| compound | space group | system | method | result |
|---|---|---|---|---|
| Cr$_{2}$FeGe | Ama2, orthorhombic | - | DFT (r2SCAN) | DOS at the Fermi level 0.54 per eV per atom |
| C$_{14}$H$_{28}$CdN$_{2}$O$_{12}$S$_{2}$ | P$\bar{1}$, triclinic | - | DFT (r2SCAN) | r2SCAN-calculated gap in the absence of spin-orbit effects 4.43 eV |
| Ag$_{7}$Au$_{2}$In$_{2}$Sn | Imm2, orthorhombic | - | DFT (r2SCAN) | distance between the nearest gold and indium atoms 2.79 Å; distance between the nearest silver and gold atoms 2.83 Å; distance between the nearest silver and indium atoms 2.84 Å; nearest-neighbour Ag–Ag distance 2.86 Å; distance between the nearest silver and tin atoms 2.92 Å |
| Cl$_{2}$CsHg | I4/mmm, tetragonal | - | hybrid DFT (HSE06) | theoretical smallest direct gap 0.09 eV; theoretical energy gap including spin-orbit interaction 0.09 eV; theoretical minimum direct band gap with spin-orbit coupling 0.09 eV |
| Ba2Pt7Ga12 | P-6 | - | DFT (r2SCAN) | cell volume per atom 18.1 Å^3/atom |
| TaMnRhPt | Pmmm | - | DFT (r2SCAN) | Ta-projected spin moment magnitude from a calculation with spin-orbit coupling 0.45 Bohr magnetons; Mn-projected spin moment magnitude from a calculation with spin-orbit coupling 3.38 Bohr magnetons; Rh-projected spin moment magnitude from a calculation with spin-orbit coupling 0.16 Bohr magnetons; total spin magnetic moment with spin-orbit coupling 2.91 μB per formula unit |
| Cl$_{6}$Cu$_{2}$Tc | R$\bar{3}$, rhombohedral | - | hybrid DFT (HSE06) | theoretical smallest direct gap 1.93 eV |
| Pd4Au5Bi | C2/m | - | DFT (r2SCAN) | mean Bader atomic volume of palladium 15.7 Å^3; mean Bader atomic volume of gold 19.9 Å^3; mean Bader atomic volume of bismuth 20.3 Å^3 |
| CaF$_{6}$FeSn | P4$_{2}$nm, tetragonal | 119Sn Mössbauer spectrum | DFT (r2SCAN) | δ(Sn) relative to CaSnO$_{3}$ or SnO$_{2}$ 4.25 mm/s; quadrupole splitting ΔE$_{Q}$ of Sn 0.78 mm/s; EFG tensor eigenvalue V$_{zz}$ for Sn -8.89 ×10²¹ V/m²; (V$_{xx}$ − V$_{yy}$)/V$_{zz}$ at the Sn site 0.59 |
| Hf3Pd4P4 | Pm | - | DFT (r2SCAN) | mean Bader charge on hafnium atoms 1.80 e; mean Bader charge on palladium atoms -0.39 e; mean Bader charge on phosphorus atoms -0.96 e |
| C$_{10}$H$_{4}$O$_{4}$Pb | P$\bar{1}$, triclinic | - | r²SCAN+rVV10 | distance between the nearest hydrogen and carbon atoms 1.07 Å; nearest-neighbour C–C distance 1.21 Å; distance between the nearest carbon and oxygen atoms 1.25 Å; distance between the nearest lead and oxygen atoms 2.37 Å |
| Bi$_{3}$In$_{5}$ | I4/mcm, tetragonal | - | r²SCAN+rVV10 | bulk modulus B 48 GPa |